Computed values

Crystal, Space group, System, Functional, Remark, Result
aqueous Al-N scission with Cl⁻ as the etching species (Al(OH)2(H2O)-NHAl(OH)2(H2O) cluster for AlN), -, "3 further explicit waters, etchant at 1 mol/L, a path on which the metal first binds the new group", ωB97M-V/C-PCM//B3LYP-D4, "this method missed its lab check; the metal has fewer neighbors than in many solids, so may react far more easily than its film; the metal may hold too few waters; ωB97M-V's barriers on metals are below measured ones; forms with a further bridge, which can be much lower, were left out", Gibbs free energy of activation ΔG‡ at 25 °C for the greatest climb from the reactants or any previously reached minimum 41.1 kJ/mol; base-10 logarithm of the per-bond Eyring rate in s⁻¹ at 25 °C and an etchant concentration of 1 mol L⁻¹ 5.6
reaction Rh(acac)3* → Rh(CH3C(O)CHC(CH2)O)(acac)2* + H* on Rh(111) precovered with 23.5 B per nm², -, "1.57 nm² cell, acac: acetylacetonate", harmonic transition-state theory on rev-vdW-DF2, this method missed its lab check on clean surfaces' barriers; the layer has a lower arrangement that the search missed; the surface itself rearranges; the search may have missed a lower arrangement of the layer, log10 of the fraction of gas-phase collisions with the surface that lead to reaction at 300 °C -1.5
Ti(CH3)2* → Ti(CH2)(CH3)* + H* on Si-terminated TiSi(210) (b < c < a), -, -, optB88-vdW//rev-vdW-DF2, this method puts whole depositions too far uphill, "reaction energy E_rxn, non-interacting separate adsorbates 0.42 eV"
Pt(111) without adsorbates, -, "one impact of a neutral 6.8 eV Xe atom, incident at 30° from the normal, on a line that passes 1.75 Å from Pt at the top and 1.50 Å from Pt at the top, slab at 0 K, depths below the host's highest atom, negative above it", r²SCAN molecular dynamics, "one trajectory, not a mean", instantaneous slab kinetic energy (t = 113.5 fs) 1.28 eV; instantaneous slab kinetic energy (t = 149.5 fs) 1.72 eV; instantaneous slab kinetic energy (t = 209.5 fs) 1.37 eV; instantaneous slab kinetic energy (t = 269.5 fs) 1.06 eV; instantaneous slab kinetic energy (t = 299.5 fs) 1.43 eV; instantaneous slab kinetic energy (t = 359.5 fs) 2.11 eV
Si-for-Al substitution at the (21-30) 180° domain wall of wurtzite-structure AlN, -, "an IDB* with a kink every 2½ cells, whose step moves those kinks, charge +1, one defect per 123 Å² of wall", r²SCAN+rVV10, not checked against measurements, "DW migration barrier, defect-free, same wall area 1.518 eV"
α-cristobalite SiO2(101) terminated by 4.9 non-geminal single silanol groups per nm², -, "reaction O-HfCl3* + MeNH2 → O-HfCl2(NHMe)* + HCl (co-reactant's ligand exchange; following O-H* + HfCl4 → O-HfCl3* + HCl; the grafted Hf is bonded to one O and one OH of the surface), 1.63 nm² cell", r²SCAN+rVV10, -, bond distance of the new Hf-N bond in the product state 2.00 angstrom
bare Ru(0001), -, "Co atom (bonded to 7 C, and to 2 Ru of the surface) of intact adsorbed CoCp(CO)2, coverage 0.99 per nm²", PBEsol ΔSCF on r²SCAN+rVV10 geometries, "its lab check passed, but had no case like this; its calibration, in a metal, may not carry over; at best metastable, as a reacted form is lower; less sure for a transition metal in a compound", "Co 2p3/2 core-level binding energy (CLBE, Fermi-level reference, aligned to one measured peak) 779.11 eV"
the reaction CH2NH* → CH2* + NH* on Hf/N-terminated HfN(100), -, -, harmonic transition-state theory on r²SCAN+rVV10//rev-vdW-DF2, the same calculation in rev-vdW-DF2 missed its lab check on barriers; the program warned about an electronic state, "log10 kf(200 °C) in s⁻¹ -0.4; log10 kf(300 °C) in s⁻¹ 2.1; log10 kf(400 °C) in s⁻¹ 3.8; log10(k_rev/s⁻¹) at 300 °C, per site at unit coverages 3.4; log10 of the fraction of gas-phase collisions with the surface that lead to reaction at 300 °C 0.0"
gas-phase reaction MoOCl4 + Si(OH)(OSiH3)3 → MoO(OH)Cl3 + SiCl(OSiH3)3, -, second reactant: a molecular model of a lone silanol; surface modeled: silica, ωB97M-V//ωB97X-D3(BJ), not checked against measurements, enthalpy of reaction at 298 K 10.9 kJ/mol; Gibbs free energy of reaction at 100 °C and 1 bar 4.7 kJ/mol; Gibbs free energy of reaction at 200 °C and 1 bar 3.5 kJ/mol; Gibbs free energy of reaction at 300 °C and 1 bar 2.5 kJ/mol; Gibbs free energy of reaction at 400 °C and 1 bar 1.5 kJ/mol
monoclinic HfO2, P21/c, "Ru incorporated on the Hf sublattice, charge +2, spin 1, about C1 symmetry, nucleus: O with 1 Ru at 2.02 Å and 3 Hf at 2.19 to 2.31 Å, 2.02 Å from the atom with the most spin", DD-PBE0 on HSE06 geometries, -, ¹⁷O Fermi contact term -2.79 MHz; A_dip(¹⁷O) (A∥ = A_iso + 2A_dip) 4.37 MHz; ¹⁷O quadrupolar coupling constant CQ -6.77 MHz; integrated spin magnetization in the atom's Voronoi volume 0.048 electrons
chromium–bromine neutral-atom pair in isolation, -, "lowest electronic state found, relative to the separate atoms", scalar-relativistic CCSD(T), not checked against measurements, interatomic potential at 0.4 Å 2722.5 eV; interatomic potential at 0.45 Å 1904.8 eV; interatomic potential at 0.5 Å 1378.1 eV; interatomic potential at 0.6 Å 785.8 eV; interatomic potential at 0.7 Å 476.9 eV; interatomic potential at 0.8 Å 295.1 eV
Ca-Sn co-doped wurtzite AlN with 12.5% Ca and 12.5% Sn on the cation sites, -, "stress-free, one quasi-random Al36Ca6Sn6N48 cell, single domain", LDA, not checked against measurements, elastic modulus C11 304 GPa; elastic modulus C12 131 GPa; elastic modulus C13 111 GPa; elastic modulus C33 278 GPa; elastic modulus C44 87 GPa
gaseous Ru(Me-amd)(CO)2, -, "name: dicarbonyl(N,N'-dimethylacetamidinato)ruthenium", ωB97M-V without VV10//ωB97X-D3(BJ), not checked against measurements, mean static electronic polarisability 19.7 Å³
gaseous SnMe3(vinyl), -, name: trimethyl(vinyl)tin, B2GP-PLYP-D3(BJ)//ωB97X-D3(BJ), not checked against measurements, ionization energy without geometry relaxation 9.47 eV; adiabatic ionisation energy 8.49 eV
TaP, I41md, "free-standing 0.66 nm thick (100) film, 4 atomic layers, 300 K, current along [010]", r²SCAN, not checked against measurements, ballistic-limit G/W 2.81 G₀/nm; Sharvin conductance per unit cross section GSh/A 0.327 ×10¹⁵ S/m²; conductance per unit cross section relative to bulk in the ballistic limit 6.41; conductivity relative to bulk at the same constant relaxation time 3.10
Co(CH3CH(CH3)NC(CH3)NC(CH3)CH3)* on Co/Si-terminated CoSi(100), -, -, r²SCAN+rVV10//rev-vdW-DF2, the same calculation in rev-vdW-DF2 missed its lab check; the energy of spin polarization is rev-vdW-DF2's; the slab's lower magnetic state isn't used, "ΔE_form (ref. Co(s), CH4(g), NH3(g), H2(g)) 6.77 eV"
gaseous Sn(OH)3, -, name: trihydroxotin, ωB97M-V without VV10//ωB97X-D3(BJ), -, permanent dipole moment 1.13 D
"breaking of the Si-O bond in a cluster model of SiO2, Si(OH)3-OSiH3, on reaction with HF in the aqueous phase", -, "4 further explicit waters, etchant at 1 mol/L, associative path", r²SCAN-D4/SMD//B3LYP-D4, this method missed its lab check; the change with temperature is unreliable, base-10 logarithm of the per-bond Eyring rate in s⁻¹ at 80 °C and an etchant concentration of 1 mol L⁻¹ 3.9
unsupported 6-cation-layer Hf0.5Zr0.5O2 (010) slab cleaved from the monoclinic P21/c phase, -, "Hf and Zr in alternate planes, with 1 HF taken up on each face per 27 Å² cell", HSE06 on r²SCAN+rVV10 geometries, not checked against measurements; sensitive to the arrangement of H, "size of the vacuum-level shift from one face to the other 0.01 eV; IE shift vs. bare film (from bulk Ev, avg. of both faces) -0.32 eV"
oxidation of the Si-Si bond in the silicon cluster model Si(SiH3)2(OH)-SiH3 by H2O2 in aqueous solution, -, "3 further explicit waters, etchant at 1 mol/L, multistep oxidation", LC-ωPBE-D3(BJ)/SMD//B3LYP-D4, this method missed its lab check, "ΔG(separated reactants → reactant complex) at 25 °C 24.0 kJ/mol; ΔG(INT) vs. separated reactants (adduct, 25 °C) 88.3 kJ/mol; ΔG‡ of TS2 measured from the separated reactants at 25 °C (Si–O formation with Si–Si and O–O scission and 3 H transfers) 119.0 kJ/mol; relative free energy of the product complex (PC) at 25 °C, with the sum of the isolated reactants set to zero -487.6 kJ/mol"
N vacancy close to the interface between SiO2 and the underlying Si3N4, -, "5.0 Å into the amorphous Si3N4 from interface 2, at a site bonded to 3 Si", HSE, one site in one model; this method missed its lab check, "Fermi contact coupling of 29Si at the atom carrying the most spin, charge state -2 -379.6 MHz"
substitutional F at the O site in a-InGaZnO with In:Ga:Zn = 1:3:6, -, "at an O site originally bonded to Ga at 1.87 Å, Zn at 1.97 Å, Zn at 2.05 Å, Zn at 2.05 Å", HSE, a learned potential made the glass; not checked against measurements; one site in one model; includes a lasting rearrangement of the glass, "V_O filling energy per ½F2 (charge 0 vacant, +1 occupied, εF at the CBM, negative if energy is released) -4.58 eV; V_O filling energy per ½F2 (charge +2 vacant, +1 occupied, εF at the CBM, negative if energy is released) -4.68 eV"
AbbA-BccB-CaaC-stacked 3-layer GaS, -, "sites lettered from the bottom, anions in capitals", HSE06 on r²SCAN+rVV10 geometries, not checked against measurements, "VBM with respect to the top-side vacuum level (at 0.12 of the way from Γ to M) -6.357 eV; layer-resolved VBM weight (layer 1, numbered bottom to top) 24 %; layer-resolved VBM weight (layer 2, numbered bottom to top) 52 %; layer-resolved VBM weight (layer 3, numbered bottom to top) 25 %; E_CBM(M) − E_vac (top side) -3.697 eV; fraction of the CBM state localized on layer 1 from the bottom 23 %"
2H-WS2 (P63/mmc) with Br on 6.25% of the S sites (2.3×10²¹ cm⁻³), -, "bulk layered crystal, periodic array of neutral dopants, at the undoped r2SCAN+rVV10 lattice, no spin-orbit coupling", LAK on r²SCAN+rVV10 geometries, not checked against measurements, "penetration of the Fermi level into the rigid conduction band of the undoped host filled with as many electrons 0.268 eV; DOS at the Fermi level in the rigid-band approximation (undoped host, same electron density) 1.6e+22 per eV per cm³"
the reaction COOH* → CO* + OH* on Si-terminated NiSi2(111), -, -, harmonic transition-state theory on rev-vdW-DF2, this method missed its lab check on barriers, "log10 kf(200 °C) in s⁻¹ 6.1; log10 kf(300 °C) in s⁻¹ 7.2; log10 kf(400 °C) in s⁻¹ 8.0; log10(k_rev/s⁻¹) at 300 °C, per site at unit coverages 2.6"
gas-phase reaction Ru(cymene) + Si(NH2)4 → RuH(NHSi(NH2)3)(cymene), -, second reactant: a molecular model of an amino group; surface modeled: silicon nitride; cymene: p-cymene, PW6B95-D3(BJ)//ωB97X-D3(BJ) (ωB97X-V for some structures), "not checked against measurements; another of the model's groups binds in the highest saddle, which may lie too low", activation enthalpy at 298 K relative to the separated reactants on the triplet surface -0.2 kJ/mol
an O vacancy in amorphous In-Ga-Zn oxide (In:Ga:Zn = 3:1:2), -, 168-atom sample no. 7, HISS + transition-state theory with r²SCAN prefactors, a learned potential made the glass; not checked against measurements; the highest saddle's energy is only estimated, "Ea of defect diffusion in charge state +2, 100–400 °C 1.93 eV; log10 of the frequency factor D0 for diffusion in cm²/s, charge +2, 100–400 °C -0.4"
amorphous SiBCN containing 8 atomic percent hydrogen (modeled as Si28B24N54C8H10), -, "reaction Si-C + H2O → Si-OH + H-C of one molecule with one Si-C bond, at one 2.01 Å bond picked as typical, with the attacked Si bonded to 2 N and 2 C, and the leaving C to 4 Si at angles of 91°, 115° and 117° to the bond", rev-vdW-DF2 on r²SCAN+rVV10 geometries, the same calculation in r2SCAN+rVV10 missed its lab check on reaction energies; the glass is a bond-switching model; other bonds change too; this glass's gap and easiest reactions may be those of defects, "ΔE_rxn (vs. free molecule + empty glass, negative = favourable) 1.33 eV"
3-layer stack of MoSi2N4 in AbBcBbA BcCaCcB AbBcBbA stacking, -, "sites lettered from the bottom, anions in capitals", LDA, not checked against measurements, average electrostatic potential at the atoms of layer 2 relative to those of layer 1 (layers numbered from the bottom) 133.4 mV; average electrostatic potential at the atoms of layer 3 relative to those of layer 2 (layers numbered from the bottom) -133.4 mV
Nb, Im-3m, "free-standing 1.73 nm diameter [111] nanowire, 37 atoms per repeat, 300 K, current along the wire", PBEsol on rescaled r²SCAN geometries, "not checked against measurements; functionals differ widely on its moments; its moments gain little, and may vanish with more k-points; the k-mesh may miscount a channel", ballistic conductance Gb 25.5 G₀; Sharvin conductance per unit cross section GSh/A 0.856 ×10¹⁵ S/m²; conductance per unit cross section relative to bulk in the ballistic limit 0.446; conductivity relative to bulk at the same constant relaxation time 0.246
amorphous In-Ga-Zn oxide (In:Ga:Zn = 1:1:2), -, "O atom (bonded to 2 In, 1 Ga and 1 Zn; 2.99 Å from the defect) at interstitial H (charge -1; as H on metal; nearest metals Zn at 1.5 Å, In at 2.0 Å, In at 3.3 Å, Zn at 3.6 Å and In at 3.7 Å)", r²SCAN, "not checked against measurements; a learned potential made the glass; usually not the lowest form at this charge; includes a lasting rearrangement of the glass; without the cell's charged background, about 0.2 eV higher per unit of positive charge; with the core hole its sign may differ", "initial-state contribution to the O 1s binding energy shift from the average over O atoms in the defect-free film -0.09 eV; O 1s binding energy shift in the initial-state approximation, relative to the same atom without the defect -0.16 eV"
reactant-complex minimum on the gas-phase potential energy surface for the protolysis Al(CH3)2Cl + (CH3)2NNH2 → Al(CH3N(CH3)NH)(CH3)2 + HCl, -, singlet, ωB97X-D3(BJ), -, ΔS with respect to the free reactants at 298 K and 1 bar -191.1 J/(mol K); q_Hirshfeld (first reactant fragment) -0.31 e